Computed values

[scalar-relativistic r²SCAN] Mg + In system (two neutral atoms in free space), lowest electronic state found, relative to the separate atoms (remark: not checked against measurements): interaction potential at an internuclear distance of 1.8 Å = 5.178 eV, interaction potential at an internuclear distance of 2 Å = 2.580 eV, interaction potential at an internuclear distance of 2.2 Å = 0.964 eV, interaction potential at an internuclear distance of 2.4 Å = 0.098 eV, interaction potential at an internuclear distance of 2.6 Å = -0.328 eV, interaction potential at an internuclear distance of 2.8 Å = -0.499 eV
[scalar-relativistic PBE0] an isolated pair of neutral Sr and Os atoms, lowest electronic state found, relative to the separate atoms (remark: not checked against measurements; lacks spin-orbit coupling, which matters here): interaction potential at an internuclear distance of 1.8 Å = 3.367 eV, interaction potential at an internuclear distance of 2 Å = 0.205 eV, interaction potential at an internuclear distance of 2.2 Å = -0.818 eV
[scalar-relativistic CCSD(T)] Sc + Mo system (two neutral atoms in free space), lowest electronic state found, relative to the separate atoms (remark: not checked against measurements): interaction potential at an internuclear distance of 0.9 Å = 182.6 eV, interaction potential at an internuclear distance of 1 Å = 112.5 eV, interaction potential at an internuclear distance of 1.1 Å = 69.87 eV, interaction potential at an internuclear distance of 1.2 Å = 42.91 eV, interaction potential at an internuclear distance of 1.3 Å = 25.71 eV, interaction potential at an internuclear distance of 1.4 Å = 14.71 eV
[scalar-relativistic ωB97M-V] an isolated pair of neutral P and Sr atoms, lowest electronic state found, relative to the separate atoms (remark: not checked against measurements): interaction potential at an internuclear distance of 1.1 Å = 80.09 eV, interaction potential at an internuclear distance of 1.2 Å = 52.76 eV, interaction potential at an internuclear distance of 1.3 Å = 34.82 eV, interaction potential at an internuclear distance of 1.4 Å = 23.15 eV, interaction potential at an internuclear distance of 1.5 Å = 15.57 eV, interaction potential at an internuclear distance of 1.6 Å = 10.53 eV
[scalar-relativistic Hartree-Fock] an isolated pair of neutral Y and Pd atoms, lowest electronic state found, relative to the separate atoms (remark: not checked against measurements): interaction potential at an internuclear distance of 2.2 Å = -0.363 eV
[scalar-relativistic r²SCAN] Ne + Fe system (two neutral atoms in free space), lowest electronic state found, relative to the separate atoms (remark: not checked against measurements): interaction potential at an internuclear distance of 0.45 Å = 719.8 eV, interaction potential at an internuclear distance of 0.5 Å = 514.6 eV, interaction potential at an internuclear distance of 0.6 Å = 282.8 eV, interaction potential at an internuclear distance of 0.7 Å = 169.8 eV, interaction potential at an internuclear distance of 0.8 Å = 107.7 eV, interaction potential at an internuclear distance of 0.9 Å = 68.96 eV
[scalar-relativistic PBE0] B + Ni system (two neutral atoms in free space), lowest electronic state found, relative to the separate atoms (remark: not checked against measurements): interaction potential at an internuclear distance of 0.8 Å = 46.68 eV, interaction potential at an internuclear distance of 0.9 Å = 25.41 eV, interaction potential at an internuclear distance of 1 Å = 13.52 eV, interaction potential at an internuclear distance of 1.1 Å = 6.536 eV, interaction potential at an internuclear distance of 1.2 Å = 2.296 eV, interaction potential at an internuclear distance of 1.3 Å = -0.277 eV
[scalar-relativistic CCSD(T)] an isolated pair of neutral Sc and Y atoms, lowest electronic state found, relative to the separate atoms (remark: not checked against measurements): interaction potential at an internuclear distance of 0.9 Å = 202.8 eV, interaction potential at an internuclear distance of 1 Å = 131.9 eV, interaction potential at an internuclear distance of 1.1 Å = 86.87 eV, interaction potential at an internuclear distance of 1.2 Å = 57.66 eV, interaction potential at an internuclear distance of 1.3 Å = 38.67 eV, interaction potential at an internuclear distance of 1.4 Å = 25.95 eV
[scalar-relativistic Hartree-Fock] Te–Te pair (neutral atoms, isolated), lowest electronic state found, relative to the separate atoms (remark: not checked against measurements): interaction potential at an internuclear distance of 2.4 Å = -0.762 eV
[scalar-relativistic LDA] an isolated pair of neutral Rh and Sb atoms, lowest electronic state found, relative to the separate atoms (remark: not checked against measurements): interaction potential at an internuclear distance of 1.4 Å = 40.62 eV, interaction potential at an internuclear distance of 1.5 Å = 23.76 eV, interaction potential at an internuclear distance of 1.6 Å = 12.85 eV, interaction potential at an internuclear distance of 1.8 Å = 1.421 eV, interaction potential at an internuclear distance of 2 Å = -2.905 eV, interaction potential at an internuclear distance of 2.2 Å = -4.120 eV
[scalar-relativistic LDA] Pd + Pt system (two neutral atoms in free space), lowest electronic state found, relative to the separate atoms (remark: not checked against measurements): interaction potential at an internuclear distance of 0.4 Å = 8000.0 eV, interaction potential at an internuclear distance of 0.45 Å = 5546.5 eV, interaction potential at an internuclear distance of 0.5 Å = 3952.2 eV, interaction potential at an internuclear distance of 0.6 Å = 2158.5 eV, interaction potential at an internuclear distance of 0.7 Å = 1236.6 eV, interaction potential at an internuclear distance of 0.8 Å = 719.0 eV
[scalar-relativistic LDA] Br + Os system (two neutral atoms in free space), lowest electronic state found, relative to the separate atoms (remark: not checked against measurements; lacks spin-orbit coupling, which matters here): interaction potential at an internuclear distance of 1.8 Å = -0.080 eV, interaction potential at an internuclear distance of 2 Å = -3.269 eV, interaction potential at an internuclear distance of 2.2 Å = -4.024 eV
[scalar-relativistic ωB97M-V] Fe + Ga system (two neutral atoms in free space), lowest electronic state found, relative to the separate atoms (remark: not checked against measurements): interaction potential at an internuclear distance of 0.25 Å = 8515.4 eV, interaction potential at an internuclear distance of 0.3 Å = 5525.3 eV, interaction potential at an internuclear distance of 0.35 Å = 3796.1 eV, interaction potential at an internuclear distance of 0.4 Å = 2591.4 eV, interaction potential at an internuclear distance of 0.45 Å = 1780.1 eV, interaction potential at an internuclear distance of 0.5 Å = 1256.1 eV
[scalar-relativistic CCSD(T)] Be + Re system (two neutral atoms in free space), lowest electronic state found, relative to the separate atoms (remark: not checked against measurements; lacks spin-orbit coupling, which matters here): interaction potential at an internuclear distance of 1.3 Å = 9.853 eV, interaction potential at an internuclear distance of 1.4 Å = 6.337 eV, interaction potential at an internuclear distance of 1.5 Å = 3.962 eV, interaction potential at an internuclear distance of 1.6 Å = 2.382 eV, interaction potential at an internuclear distance of 1.8 Å = 0.823 eV, interaction potential at an internuclear distance of 2 Å = 0.239 eV
[scalar-relativistic LDA] La + Os system (two neutral atoms in free space), lowest electronic state found, relative to the separate atoms (remark: not checked against measurements; lacks spin-orbit coupling, which matters here): interaction potential at an internuclear distance of 1.1 Å = 186.2 eV, interaction potential at an internuclear distance of 1.2 Å = 111.7 eV, interaction potential at an internuclear distance of 1.3 Å = 65.49 eV, interaction potential at an internuclear distance of 1.4 Å = 36.54 eV, interaction potential at an internuclear distance of 1.5 Å = 18.33 eV, interaction potential at an internuclear distance of 1.6 Å = 6.940 eV
[scalar-relativistic PBE0] F + Zn system (two neutral atoms in free space), lowest electronic state found, relative to the separate atoms (remark: not checked against measurements): interaction potential at an internuclear distance of 0.15 Å = 9156.6 eV, interaction potential at an internuclear distance of 0.2 Å = 5201.5 eV, interaction potential at an internuclear distance of 0.25 Å = 3275.5 eV, interaction potential at an internuclear distance of 0.3 Å = 2211.1 eV, interaction potential at an internuclear distance of 0.35 Å = 1491.0 eV, interaction potential at an internuclear distance of 0.4 Å = 1022.0 eV